Computed values

DFT-r2SCAN predicts that BaNi2Si [Pmmn] has an electron-phonon resistivity at 300 K of 18.0 micro-ohm cm.
PBEsol + spin-orbit coupling gives niobium tin carbide MAX phase an electron-phonon resistivity at 300 K of 15.0 micro-ohm cm. In experiments on it, the resistivity is 58 μΩ cm (300 K).
DFT-r2SCAN gives Zr2Mo2C3 [C2/m] an electron-phonon resistivity at 300 K of 32.0 micro-ohm cm.
DFT-r2SCAN gives fluorite protactinium(IV) oxide an electron-phonon resistivity at 300 K of 37.0 micro-ohm cm.
DFT-r2SCAN predicts that Tm3Ni6Ga2 [Im-3m] has an electron-phonon resistivity at 300 K of 76.0 micro-ohm cm.
DFT-r2SCAN predicts that ThSi2-type BaGe2 [I41/amd] has an electron-phonon resistivity at 300 K of 110.0 micro-ohm cm.
DFT-r2SCAN predicts that Th2Tl [I4/mcm] has an electron-phonon resistivity at 300 K of 45.0 micro-ohm cm.
DFT-r2SCAN predicts that C15 ScAl2 [Fd-3m] has an electron-phonon resistivity at 300 K of 16.0 micro-ohm cm.
PBEsol + spin-orbit coupling gives Sc4Bi3Te [Cmmm] an electron-phonon resistivity at 300 K of 26.0 micro-ohm cm.
PBEsol + spin-orbit coupling predicts that W3Mo [Immm] has an electron-phonon resistivity at 300 K of 5.9 micro-ohm cm.
DFT-r2SCAN gives TiNb2B2 [P4/mbm] an electron-phonon resistivity at 300 K of 22.0 micro-ohm cm.
DFT-PBEsol gives inverse Heusler Fe2CoGe an electron-phonon resistivity at 300 K of 13.0 micro-ohm cm.
DFT-r2SCAN gives osbornite (titanium(III) nitride) an electron-phonon resistivity at 300 K of 16.0 micro-ohm cm. In experiments on TiN (Fm-3m), the resistivity is 21.7 μΩ cm (bulk).
PBEsol + spin-orbit coupling predicts that Sc8Te [P-62m] has an electron-phonon resistivity at 300 K of 99.0 micro-ohm cm.
DFT-PBEsol predicts that Mn4CoAl5 [P4/mmm] has an electron-phonon resistivity at 300 K of 19.0 micro-ohm cm.
PBEsol + spin-orbit coupling gives HfNb15 [Pm-3m] an electron-phonon resistivity at 300 K of 30.0 micro-ohm cm.
DFT-r2SCAN predicts that Ta5Mo4Mn [P4/mmm] has an electron-phonon resistivity at 300 K of 5.5 micro-ohm cm.
DFT-r2SCAN gives ZnIn5S8 [F-43m] an electron-phonon resistivity at 300 K of 72.0 micro-ohm cm.
DFT-r2SCAN gives Y5Ru2 [C2/c] an electron-phonon resistivity at 300 K of 170.0 micro-ohm cm.
DFT-PBEsol predicts that ScCoB4 [Pbam] has an electron-phonon resistivity at 300 K of 34.0 micro-ohm cm.
DFT-r2SCAN predicts that Tm2Pd2Pb [P4/mbm] has an electron-phonon resistivity at 300 K of 25.0 micro-ohm cm.
DFT-r2SCAN predicts that Tm2Cu2In [P4/mbm] has an electron-phonon resistivity at 300 K of 39.0 micro-ohm cm.
DFT-r2SCAN predicts that NiB [Cmcm] has an electron-phonon resistivity at 300 K of 9.7 micro-ohm cm. Measurements on it find a resistivity of 50 μΩ cm (298 K).
PBEsol + spin-orbit coupling predicts that hexagonal tungsten monocarbide [P-6m2] has an electron-phonon resistivity at 300 K of 13.0 micro-ohm cm. In experiments on it, the resistivity is 19.2 μΩ cm (WC type).